First-principles data

Within GGA-PBEsol, randomly placed Cl atoms on N sites in W2N (space group I41/amd) (3.1 per 100 lattice sites, or 9% of the N sites) (remark: a cell changed shape, which a film might not allow) is found to have a closest Cl···Cl contact of 2.62 Å, a d_min(Cl–N) of 2.55 Å, a d_min(Cl–W) of 2.22 Å, a closest N···N contact of 2.62 Å, a d_min(N–W) of 1.98 Å and a closest W···W contact of 2.51 Å.

Within transition-state theory on ωB97M-V//r2SCAN+rVV10, the reaction [C2H3O2]* + Hf(NO3)4 → NO3* + [C2H3O2]Hf(NO3)3 at a full inhibitor layer of acetic acid (bound by AcOH + OH* → C2H3O2* + H2O; 3.4 per nm²) on a-SiO2 slab with 4.1 surface OH per nm² (surface cell area 1.45 nm², p = 10 Pa) (remark: not checked against measurements; an unconfirmed saddle; one patch of a glass that a learned potential made; the slab has a lower form; with estimated vibrations) is found to have a log10(net TOF / s⁻¹) at 150 °C, without competing reactions of -9.0, a log10(net TOF / s⁻¹) at 250 °C, without competing reactions of -6.7 and a log10(net TOF / s⁻¹) at 350 °C, without competing reactions of -6.2.

Within DD-PBE0, H at an interstitial site in amorphous Ga-Zn oxide (Ga:Zn = 1:5 at. ratio) (mean of the values at the individual sites) (remark: a learned potential made the glass; not checked against measurements; leaves out levels buried in the valence band, so may be too shallow; some of its traps are shallow in r2SCAN, and may ionise in a larger cell) is found to have a filled Kohn-Sham defect level relative to the conduction band minimum (charge -1, as a hydroxyl beside two trapped electrons) of -1.97 eV.

an H2O impurity (one molecule, intact or as two OH) in amorphous 1:1:2 In-Ga-Zn oxide (at a site beside a void where it rests at charge 0 as two hydroxyls, with O bonded to Zn at 1.92 Å, Zn at 2.08 Å, In at 2.35 Å, and O bonded to Ga at 1.83 Å, Zn at 1.97 Å) was studied in DD-PBE0 (remark: a learned potential made the glass; not checked against measurements, and a related check on crystals missed; one site in one model), where its dissociation energy ΔE_diss (intact molecule → two hydroxyls) equals -0.94 eV.

Within RPBE//rev-vdW-DF2, Ni(CH3N(CH3)CH2CHN(CH3)CH3)Cl2 adsorbed on Ni-terminated δ-Ni2Si(100) (axes b < a < c) (remark: the same calculation in rev-vdW-DF2 missed its lab check; some starts fell apart, so it may be short-lived) is found to have an energy of formation from Ni(s), CH4(g), NH3(g), HCl(g) and H2(g) of 5.91 eV.

The 24 In atoms in low-density a-InGaZnO4 (ρ = 4.75 g/cm³) (melt-quench model no. 7, without defects) was studied in LAK on r2SCAN geometries (remark: such values missed their lab check, which had only other elements; a learned potential made the glass), where its average absolute nuclear quadrupole coupling constant C_Q of ¹¹⁵In across all sites equals 227 MHz, its magnitude of the ¹¹⁵In quadrupole coupling constant C_Q averaged over the 17 atoms with 5 O nearest neighbors equals 226 MHz and its magnitude of the ¹¹⁵In quadrupole coupling constant C_Q averaged over the 5 atoms with 6 O nearest neighbors equals 183 MHz.

Within r²SCAN, an O atom (bonded to 3 In; 3.93 Å from the defect) at interstitial H (charge -1; as H on metal; nearest metals Ga at 1.8 Å, In at 1.9 Å, Ga at 2.8 Å, In at 3.1 Å and In at 3.3 Å) in a-InGaZnO (In:Ga:Zn = 2:2:1) (remark: not checked against measurements; a learned potential made the glass; usually not the lowest form at this charge; without the cell's charged background, about 0.2 eV higher per unit of positive charge; with the core hole its sign may differ) is found to have an O 1s binding energy shift in the initial-state approximation, relative to the O mean in the pristine film of -0.51 eV and an O 1s binding energy shift in the initial-state approximation, relative to the same atom without the defect of -0.06 eV.

Within rev-vdW-DF2, solid W(C10H9)(allyl)(CO)2 (C10H9 has SMILES Cc1cc2cccc[c-]2c1) (molecular crystal, space group P21/c, 4 formula units per primitive cell, hypothetical packing copied from the Mo analogue) (remark: this method missed its lab check on differences between like compounds; this functional's sublimation energies depend on the pseudopotentials) is found to have a magnitude of the static lattice energy (vibrations neglected) of 115.1 kJ mol⁻¹, an estimated sublimation enthalpy ΔH_sub at 298 K (static ΔE_sub − 2RT) of 110.2 kJ mol⁻¹, a cohesive energy of the crystal relative to unrelaxed molecules of 119.0 kJ mol⁻¹ and a molecular relaxation energy (gas-phase minimum minus isolated molecule at its crystal geometry) of -3.8 kJ mol⁻¹.

CHNH2(ads) → CHNH(ads) + H(ads) on Al-terminated Al3Ta(110) was studied in rev-vdW-DF2 (remark: not checked against measurements), where its Δ_rE for separately adsorbed species equals 0.21 eV.

an adlayer of atomic Ti on Si/Ti-terminated C54-TiSi2(131) (axes a < b < c) (1.11 nm² cell) was studied in RPBE//rev-vdW-DF2 (remark: not checked against measurements; lies above a mixture of thinner and denser layers in rev-vdW-DF2), where its mean energy of formation per adsorbate from Ti(s) at 9.0 per nm² equals 0.21 eV.

Within HSE, a silicon dangling bond back-bonded to three carbon atoms near the interface of Al2O3 with the (0001) face of 4H-SiC (0.9 Å into the 4H-SiC from interface 1, the Si face, (0001), of 4H-SiC against Al2O3, total charge +1, reaction: Si-H + H on an anion → bare Si + H2) (remark: one path at one site in one model; the end was held apart, and is no minimum; the H2 is bound to the site; this method missed its lab check) is found to have a reaction energy (negative = exothermic) of 1.27 eV.

Within PBE0-D3(BJ)/SMD//B3LYP-D4, the aqueous cleavage of the Si-H bond of Si(SiH3)(PH2)(OH)-H (a cluster model of silicon with phosphorus) by F⁻ (3 additional explicit water molecules, 1 M etchant, associative mechanism) (remark: this method missed its lab check; no saddle was found, so a constrained structure stands in for it) is found to have a G_rel(TS2) at 25 °C (Si–H bond rupture, isolated reactants = 0) of 81.7 kJ mol⁻¹.

An In atom (in ClIn; bonded to Cl, and to 3 Rh of the surface) of reacted InCl3 (split into ClIn (on Rh) and 2 × Cl (on Rh)) on bare Rh(111) (coverage 1.01 per nm²) was studied in r2SCAN ΔSCF on r2SCAN+rVV10 geometries (remark: not checked against measurements; other products may be lower), where its XPS chemical shift of In 3d5/2 vs. In bonded to 3 Cl in InCl3(g) (adsorbate-free surface work function added) equals -4.30 eV, its initial-state component of the In 3d5/2 XPS chemical shift with respect to In coordinated by 3 Cl in gaseous InCl3, after addition of the adsorbate-free substrate's work function equals -1.10 eV and its screening contribution to the In 3d5/2 binding energy shift with respect to In bound to 3 Cl in gaseous InCl3, with the work function of the adsorbate-free surface added equals -3.20 eV.

the surface reaction SiH3SiH2SiH2(ads) → SiH2SiH2(ads) + SiH3(ads) on PtSi(011) was studied in non-spin-polarized r2SCAN+rVV10//rev-vdW-DF2 in VASP (remark: the same calculation in rev-vdW-DF2 missed its lab check; these minima needn't be the lowest), where its forward E_b with the local minimum just ahead of the TS on the path as initial state equals 0.479 eV and its E_a,rev from the local minimum directly following the TS equals 1.278 eV.

Within a collision-limit estimate on ωB97M-V//PBE0-D3(BJ), the gas-phase reaction BiCl → Bi + Cl (remark: not checked against measurements; spin-orbit coupling is treated only roughly) is found to have an upper limit of log10 k∞ (k∞ in s⁻¹) at 200 °C of -18.1, an upper limit of log10 k∞ (k∞ in s⁻¹) at 300 °C of -12.3 and an upper limit of log10 k∞ (k∞ in s⁻¹) at 400 °C of -8.3.

the H-elimination step cyclo[C(CCH)CCHCHCH]* → cyclo[C(CC)CCHCHCH]* + H* on a NiAl(110) slab with Al/Ni termination was studied in rev-vdW-DF2 (remark: this method missed its lab check), where its E_a from the adsorbed reactant equals 1.02 eV.

Within r2SCAN+rVV10 + SOC, Ru on Pt's site in free-standing monolayer 1T-PtS2 (remark: such values missed their lab check) is found to have a (0/+) donor level above the valence band of 0.00 eV, a (0/+) donor level below the conduction band of 2.02 eV, a (+1/0) transition level referenced to vacuum of -6.60 eV, a (-/0) acceptor level above the valence band of 1.20 eV, a (-/0) acceptor level below the conduction band of 0.81 eV and a (0/-1) transition level referenced to vacuum of -5.40 eV.

Within HSE, H on Se's site in alpha-GeSe (space group Pnma) (with the pure elements as reservoirs) (remark: not checked against measurements) is found to have a formation energy ΔE_f with the Fermi level at the center of the bandgap of 2.17 eV, a thermodynamically stable charge state at E_F = E_VBM + E_g/2 of 1 e, a ΔE_f(q = +1) with the Fermi energy at the VBM of 1.49 eV and a ΔE_f(q = -1) with the Fermi energy at the VBM of 3.03 eV.

An O atom (neighbours Ga at 1.86 Å (which has 4 O), Ga at 1.88 Å (4 O), Zn at 1.95 Å (4 O); 2.39 Å from the defect) at an O vacancy (charge 0; the missing O was bonded to 2 In, 1 Ga and 1 Zn; nearest metals In at 1.8 Å, In at 1.9 Å, Ga at 2.2 Å, Zn at 2.5 Å and Ga at 3.6 Å) in a-InGaZnO (In:Ga:Zn = 1:3:2) (convolved with a 1 eV broadening function, energies calibrated on the observed peak of ZnO) was studied in r2SCAN with a full core hole (remark: such values missed their lab check; a learned potential made the glass), where its onset energy of the oxygen K-edge NEXAFS spectrum at the 0.25 Mb level equals 532.61 eV, its E_centroid (O K-edge XAS, 528–548 eV) equals 538.93 eV, its location of the 1st of 3 maxima in the O K-edge absorption cross-section equals 534.2 eV, its absorption peak position E_peak at the O K edge (peak 2 of 3) equals 540.1 eV and its O K-edge XAS peak energy E_peak (3rd of 3) equals 542.4 eV.

Within transition-state theory on r2SCAN+rVV10, a single Ru adatom on Cu(110) under 3% of biaxial tension (remark: not checked against measurements; the adatom is metastable, as it's lower once it enters or rearranges the surface; the prefactor is assumed, and may be tenfold off) is found to have a single-path rate of place exchange between adatom and surface atom at 25 °C of 130000 s⁻¹, a single-path rate of place exchange between adatom and surface atom at 100 °C of 3.7e+06 s⁻¹, a single-path rate of place exchange between adatom and surface atom at 250 °C of 1.7e+08 s⁻¹ and a single-path rate of place exchange between adatom and surface atom at 400 °C of 1.4e+09 s⁻¹.

the Σ = 5 (670)/(9-20) asymmetrical tilt boundary about [001] in face-centred cubic Al was studied in RPBE (remark: not checked against measurements), where its ideal work of separation equals 1.36 J m-2.

Within harmonic transition-state theory on r2SCAN+rVV10//rev-vdW-DF2, the conversion of adsorbed CCH2CH2CCCH2CHC and adsorbed oxygen into adsorbed CCH2CH2CCCHCHC and adsorbed OH on Ir(111) (remark: the same calculation in rev-vdW-DF2 missed its lab check on barriers; a much lower path may exist) is found to have a 200 °C forward rate constant per site at unit coverages, log10(k/s⁻¹) of -2.5, a 300 °C forward rate constant per site at unit coverages, log10(k/s⁻¹) of 0.3, a 400 °C forward rate constant per site at unit coverages, log10(k/s⁻¹) of 2.3 and a log10 of the reverse rate constant in s⁻¹ at 300 °C, per site at unit coverages of 2.9.

Within HSE, the H interstitial (H(i)) in 2H-tungsten disulfide (Δμ_i = 0 for all elements, relative to the elemental phases) (remark: not checked against measurements) is found to have a formation energy ΔE_f with the Fermi level at the center of the bandgap of 1.74 eV, a thermodynamically stable charge state at E_F = E_VBM + E_g/2 of 1 e, a ΔE_f(q = +1) with the Fermi energy at the VBM of 0.95 eV, a ΔE_f(q = 0) with the Fermi energy at the VBM of 1.95 eV and a ΔE_f(q = -1) with the Fermi energy at the VBM of 3.14 eV.

Within PBEsol on r2SCAN geometries, titanium vacancy in amorphous TiSi (avg. over sites) (remark: not checked against measurements; a learned potential made the glass; sites were chosen for an easy hop of the host's atom) is found to have an energy to form the vacancy, with the removed Ti atom placed in bulk Ti of 2.37 eV.